We ran HSE06 on MgCdSe2 (Cm) and found that its mean bond length between the Se site and its 4 nearest neighbours is 2.619 Å.